Calculated properties

Compound & System & Theory & Remark & Initial-state Ga 1s binding-energy shift (relative to its element's mean in the defect-free film) [eV] & Initial-state Ga 1s binding-energy shift (relative to the same atom without the defect) [eV] \\
\hline
amorphous gallium-zinc oxide (5:1 Ga:Zn) & Ga atom (bonded to 5 O; 3.26 Å from the defect) at an O vacancy holding two H (charge 0; as two H on metals; the missing O was bonded to 3 Ga; nearest metals Ga at 1.8 Å, Ga at 2.1 Å, Ga at 2.2 Å, Ga at 3.1 Å and Zn at 3.4 Å) & r²SCAN & not checked against measurements; a learned potential made the glass; with the core hole its sign may differ & 0.11 & 0.03 \\
amorphous Ga-Zn oxide (Ga:Zn = 1:1) & Ga atom (bonded to 4 O; 3.07 Å from the defect) at an O vacancy holding two H (charge 0; as two H on metals; the missing O was bonded to 2 Ga and 1 Zn; nearest metals Ga at 1.8 Å, Zn at 2.0 Å, Zn at 3.0 Å, Zn at 3.1 Å and Ga at 3.2 Å) & r²SCAN & not checked against measurements; a learned potential made the glass; includes a lasting rearrangement of the glass; with the core hole its sign may differ & 0.11 & -0.12 \\
amorphous In-Ga-Zn-O (In:Ga:Zn = 1:4:1) & Ga atom (bonded to 5 O; 2.98 Å from the defect) at interstitial H (charge -1; as H on metal; nearest metals Ga at 1.6 Å, Zn at 1.8 Å, Ga at 2.8 Å, Ga at 2.9 Å and Ga at 3.0 Å) & r²SCAN & not checked against measurements; a learned potential made the glass; usually not the lowest form at this charge; without the cell's charged background, about 0.2 eV higher per unit of positive charge; with the core hole its sign may differ & -0.55 & -0.11 \\
amorphous In-Ga oxide (In:Ga = 1:5) & Ga atom (bonded to 4 O; to 5 O without the defect; 3.88 Å from the defect) at an O vacancy (charge 0; the missing O was bonded to 1 In and 2 Ga; nearest metals Ga at 1.3 Å, Ga at 1.4 Å, In at 2.6 Å, Ga at 3.3 Å and In at 3.7 Å) & r²SCAN & not checked against measurements; a learned potential made the glass; with the core hole its sign may differ & 0.29 & 0.30 \\
amorphous indium-gallium oxide (1:2 In:Ga) & Ga atom (bonded to 5 O; 3.90 Å from the defect) at an O vacancy (charge 0; the missing O was bonded to 2 In and 1 Ga; nearest metals Ga at 1.6 Å, In at 1.7 Å, In at 2.7 Å, In at 2.9 Å and Ga at 3.4 Å) & r²SCAN & not checked against measurements; a learned potential made the glass; with the core hole its sign may differ & 0.17 & -0.19 \\
amorphous In-Ga-Zn-O (In:Ga:Zn = 5:1:6) & Ga atom (bonded to 4 O; 2.63 Å from the defect) at interstitial H (charge +1; as a hydroxyl; nearest metals Ga at 2.6 Å, In at 2.7 Å, In at 2.8 Å, In at 2.9 Å and Zn at 3.3 Å) & r²SCAN & not checked against measurements; a learned potential made the glass; without the cell's charged background, about 0.2 eV higher per unit of positive charge; with the core hole its sign may differ & 0.11 & 0.12 \\
amorphous In-Ga-Zn oxide (In:Ga:Zn = 3:2:1) & Ga atom (with a share of the trapped electrons; neighbours O at 1.86, 1.87 and 1.89 Å; nearest metal In at 2.53 Å; 1.68 Å from the defect) at an O vacancy holding one H (charge -1; as H on metal; the missing O was bonded to 2 In and 1 Ga; nearest metals Ga at 1.7 Å, In at 1.8 Å, In at 2.2 Å, Ga at 3.1 Å and Ga at 3.4 Å) & r²SCAN & not checked against measurements; a learned potential made the glass; it may ionize in a larger cell; metals trap two of the electrons, and in HSE06 such forms are almost never as stable as charge +1; without the cell's charged background, about 0.2 eV higher per unit of positive charge; with the core hole its sign may differ & -0.22 & -0.17 \\
amorphous gallium-zinc oxide (1:2 Ga:Zn) & Ga atom (bonded to 4 O; 3.89 Å from the defect) at an O vacancy (charge +2; the missing O was bonded to 1 Ga and 3 Zn; nearest metals Zn at 2.3 Å, Zn at 2.8 Å, Zn at 3.3 Å, Zn at 3.3 Å and Zn at 3.6 Å) & r²SCAN & not checked against measurements; a learned potential made the glass; includes a lasting rearrangement of the glass; without the cell's charged background, about 0.2 eV higher per unit of positive charge; with the core hole its sign may differ & 0.13 & 0.19 \\